DFT results

* orthorhombic B4P2AsSb (space group Pmm2, no. 25): DFT-PBEsol density 4.645 g/cm³, mean distance to the nearest neighbour 2.024 Å, lattice constant a 3.359 Å, lattice constant b 6.726 Å, lattice constant c 4.778 Å, mean distance from the B site to its 4 nearest neighbours 2.065 Å
* GeO (space group Fm-3m): DFT-r2SCAN density 5.563 g/cm³, mean distance to the nearest neighbour 2.365 Å, lattice constant a 4.730 Å, mean distance from the Ge site to its 6 nearest neighbours 2.365 Å
* In2GaBi3 (space group I-4m2): DFT-r2SCAN density 7.052 g/cm³, mean distance to the nearest neighbour 2.849 Å, lattice constant a 4.681 Å, lattice constant c 19.91 Å, mean distance from the Bi site to its 4 nearest neighbours 2.870 Å
* CrSnO4 (space group P213): DFT-r2SCAN density 4.487 g/cm³, mean distance to the nearest neighbour 1.735 Å, lattice constant a 7.030 Å, mean distance from the Cr site to its 4 nearest neighbours 1.646 Å
* monoclinic TlVBr6 (space group C2/m, no. 12): DFT-r2SCAN density 4.538 g/cm³, mean distance to the nearest neighbour 2.543 Å, lattice constant a 10.31 Å, lattice constant b 7.468 Å, lattice constant c 8.225 Å, β of the conventional cell 121.9 °
* tetragonal AgGaGeS4 (space group I-4, no. 82): DFT-HSE06 density 3.886 g/cm³, mean distance to the nearest neighbour 2.283 Å, lattice constant a 5.773 Å, lattice constant c 9.706 Å; vs measured: AgGaGeS4 (Fdd2): density 3.97 g/cm³ (X-ray density, X-ray diffraction)
* tetragonal ZrAgAu (space group I4mm, no. 107): DFT-r2SCAN density 11.68 g/cm³, mean distance to the nearest neighbour 2.891 Å, lattice constant a 3.564 Å, lattice constant c 8.865 Å, mean distance from the Zr site to its 10 nearest neighbours 2.934 Å
* rhombohedral Al3BN4 (space group R3m, no. 160): DFT-r2SCAN density 3.283 g/cm³, mean distance to the nearest neighbour 1.762 Å, lattice constant a 2.982 Å, lattice constant c 29.11 Å, mean distance from the N site to its first shell of neighbours 1.820 Å
* monoclinic Al2B2SbAs3 (space group Cm, no. 8): DFT-r2SCAN density 4.508 g/cm³, mean distance to the nearest neighbour 2.226 Å, lattice constant a 13.97 Å, lattice constant b 3.729 Å, lattice constant c 6.661 Å, β of the conventional cell 116.4 °
* Pd2NiSi6 (space group P-3m1): DFT-r2SCAN density 5.411 g/cm³, mean distance to the nearest neighbour 2.401 Å, lattice constant a 3.963 Å, lattice constant c 9.927 Å, mean distance from the Pd site to its 8 nearest neighbours 2.479 Å
* trigonal VMoSSe3 (space group P3m1, no. 156): r2SCAN+D3(BJ) density 5.849 g/cm³, mean distance to the nearest neighbour 2.463 Å, lattice constant a 3.275 Å, lattice constant c 12.71 Å, mean distance from the V site to its 6 nearest neighbours 2.473 Å
* chalcopyrite BeSiAs2 (space group I-42d, no. 122): DFT-r2SCAN density 4.099 g/cm³, mean distance to the nearest neighbour 2.283 Å, lattice constant a 5.334 Å, lattice constant c 10.65 Å, mean distance from As to its 4 nearest neighbours 2.309 Å
* La2Si3 (space group Imm2): DFT-r2SCAN density 4.765 g/cm³, mean distance to the nearest neighbour 2.673 Å, lattice constant a 4.017 Å, lattice constant b 4.349 Å, lattice constant c 14.44 Å, mean distance from the La site to its first shell of neighbours 3.201 Å
* tetragonal WPt2Ni (space group I4/mmm, no. 139): DFT-r2SCAN density 18.69 g/cm³, mean distance to the nearest neighbour 2.691 Å, lattice constant a 3.806 Å, lattice constant c 7.761 Å, mean distance from the Pt site to its 12 nearest neighbours 2.709 Å
* tetragonal LaY5Al4 (space group P4/mmm, no. 123): DFT-PBEsol density 4.646 g/cm³, mean distance to the nearest neighbour 3.128 Å, lattice constant a 3.547 Å, lattice constant c 19.64 Å, mean distance from the Y site to its first shell of neighbours 3.089 Å
* monoclinic AgZnAlSe3 (space group Cm, no. 8): DFT-HSE06 density 4.981 g/cm³, mean distance to the nearest neighbour 2.436 Å, lattice constant a 13.60 Å, lattice constant b 4.012 Å, lattice constant c 5.939 Å, β of the conventional cell 115.9 °